First-principles data

rev-vdW-DF2 run on the reaction CCNH* → CCN* + H* on Pt(111) (remark: not checked against measurements) finished: ΔE_r (each adsorbed species calculated separately) = 0.00 eV
optB88-vdW//rev-vdW-DF2 run on HCOOH(ads) → HCOO(ads) + H(ads) on Ru(10-15) with 1.2 nm⁻² of preadsorbed 2,3-dimethylbutadiene, 1.69 nm² cell, dmbd: 2,3-dimethylbutadiene (remark: not checked against measurements; an adsorbed state may be short-lived) finished: ΔE_r (each adsorbed species calculated separately) = -1.35 eV
r²SCAN+rVV10 run on Si(100)-2×1 with the dangling bond of every dimer atom saturated by one H, etch step H2O2(g) → H2O (near the surface, with no covalent bond to it) + O (on the site's neighbour Si and a further Si), with the surface's Si-Si parted (the first reaction of H2O2 near the Si-Si back bond of (*Si)2(*SiH)SiH; biaxially strained by -2%), 1.14 nm² cell (remark: not checked against measurements; a structure isn't fully relaxed) finished: energy of the product state with respect to the non-interacting reactants = -2.39 eV
r²SCAN+rVV10//rev-vdW-DF2 run on surface reaction HCOOH(ads) → CHOH(ads) + O(ads) on Cp-covered Rh(111) (1.3 Cp nm⁻²), 1.57 nm² cell (remark: not checked against measurements; the slab's lower magnetic state isn't used) finished: ΔE_r (each adsorbed species calculated separately) = 0.07 eV
rev-vdW-DF2 run on SiH3Cl(a) → SiH2Cl(a) + H(a) on Si-terminated CoSi2(111) predosed to a coverage of 5.4 Co atoms/nm², 1.12 nm² cell (remark: not checked against measurements; an adsorbed state may be short-lived; it may split as it lands) finished: ΔE_r (each adsorbed species calculated separately) = -0.36 eV
PBE0-D3(BJ) on r²SCAN+rVV10 geometries run on amorphous Ga2O3, reaction Ga-O + HCl → Ga-Cl + H-O of one molecule with one Ga-O bond, mean over 3 typical bonds (remark: the same calculation in r2SCAN+rVV10 missed its lab check on reaction energies; a learned potential made the glass; the search is unsure in glasses with a metal; at some sites the attacked bond doesn't fully break; at some sites it includes a lasting rearrangement of the glass) finished: reaction energy relative to the gas-phase molecule and the pristine glass (negative = exothermic) = 0.63 eV
RPBE//rev-vdW-DF2 run on the reaction Al(N(CH3)2)F2* → AlF2* + N(CH3)2* on Al-terminated NiAl(100) (remark: this method puts whole depositions too far uphill) finished: ΔE_r (each adsorbed species calculated separately) = 0.18 eV
RPBE//r²SCAN+rVV10 run on otherwise Cl-covered Si(001)-2×1 with rebonded SB steps, reaction Br* + H* → HBr(g) (recombinative desorption) at two neighbouring rebonded atoms at a step's foot (Ge-Br and Ge-H), 4.73 nm² cell (remark: not checked against measurements) finished: ΔE_rxn (separated products) = 1.91 eV
r²SCAN+rVV10 run on β-phase Si3N4(0001) with mixed surface termination, 6.0 NH2 plus 6.0 NH per nm², etch step (*N)2Si(OH)2 + H3PO4(g) → (*N)Si(OH)2(OPO(OH)2)···*NH (H3PO4 adding across the Si-N back bond; once the site has reacted with 1 H2O; the site also has a dative bond to *NH2), 1.50 nm² cell (remark: not checked against measurements) finished: reaction energy ΔE_r from the isolated reactants to the product = -0.76 eV
optB88-vdW//rev-vdW-DF2 run on surface reaction CH3CH2I_ads → C2H5_ads + I_ads on Mo(110) with 4.5 × 10¹⁴ cm⁻² of preadsorbed N(CH3)2, 1.12 nm² cell (remark: not checked against measurements; the program warned about an electronic state; the layer rearranges into a higher form than its reference, and a lower one may exist) finished: ΔE_r (each adsorbed species calculated separately) = -1.53 eV
r²SCAN+rVV10//rev-vdW-DF2 run on the reaction SiClI2* → SiI2* + Cl* on Si/Ti-terminated Ti5Si3(0001) (remark: not checked against measurements; run without spin, with rev-vdW-DF2's change with spin added; the program warned about an electronic state) finished: ΔE_r (each adsorbed species calculated separately) = -1.50 eV
RPBE//r²SCAN+rVV10 run on Ge(111), with one H on each top Ge atom, etch step (*Ge)SiBr3 → *GeBr + SiBr2(g) (SiBr2 leaving), 1.25 nm² cell (remark: not checked against measurements) finished: reaction energy to the adsorbed products, before desorption = 1.08 eV
rev-vdW-DF2 run on reaction CuI* → Cu* + I* on Al-terminated θ-CuAl2(001) precovered with 19.2 H per nm², 1.46 nm² cell (remark: this method puts whole depositions too far uphill; the layer rearranges into a higher form than its reference, and a lower one may exist) finished: ΔE_r (each adsorbed species calculated separately) = 0.02 eV
optB88-vdW//rev-vdW-DF2 run on HCOOH(a) → HCOO(a) + H(a) on the Ir(111) surface with a preadsorbed chlorine density of 7.8 atoms/nm², 1.03 nm² cell (remark: not checked against measurements; the search may have missed a lower arrangement of the layer) finished: ΔE_r (each adsorbed species calculated separately) = 0.10 eV
optB88-vdW//rev-vdW-DF2 run on reaction SiI* + H* → HI* + Si* on Si-terminated NiSi2(111) precovered with 15.6 Si per nm², 1.15 nm² cell (remark: not checked against measurements; the surface itself rearranges; an adsorbed state may be short-lived) finished: ΔE_r (each adsorbed species calculated separately) = 1.35 eV
optB88-vdW//rev-vdW-DF2 run on the reaction Mo(NH2)(CO)4* → Mo(NH)(CO)4* + H* on Mo/N-terminated β-Mo2N(001) (remark: this method puts whole depositions too far uphill; a ligand is bound by another atom than usual) finished: ΔE_r (each adsorbed species calculated separately) = 0.40 eV